Q: What does DD-PBE0 on HSE06 geometries give for Ru<sub>i</sub> in monoclinic HfO<sub>2</sub> (charge -1, spin 1/2, about C1 symmetry, nucleus: O with 4 Hf at 2.18 to 2.32 Å and 1 Ru at 2.28 Å, 2.28 Å from the atom with the most spin) (remark: this charge is never the stable one)?
A: The isotropic ¹⁷O hyperfine constant A<sub>iso</sub> is -75.4 MHz, the anisotropic ¹⁷O hyperfine coupling constant b (A∥ = a + 2b) is -11.7 MHz, the ¹⁷O quadrupolar coupling constant C<sub>Q</sub> is -1.65 MHz and the atomic spin population (Voronoi partitioning) is 0.079 electrons.